First-principles data

Within r2SCAN+SOC, B8 AlAs is found to have a density of states within about 0.4 eV of the Fermi level of 0.194 states/eV per atom. Cd5HgS2Se4 (P1) was studied in Stillinger-Weber (force field), where its volume equals 26.8 Å³ per atom.